Simulation summary

[r²SCAN+rVV10] clean Mo(110), surface Mo atom (bonded to 10 Mo, and to C of the adsorbate; level with the adsorbate-free surface's top heavy atom; one of 2 alike) beside intact adsorbed benzene, areal coverage of 0.89 per square nanometer: smallest bond length d(Mo–Mo) = 2.65 angstrom, length of the longest molybdenum–molybdenum bond = 3.16 angstrom, r(Mo_surf–C_ads) = 2.47 angstrom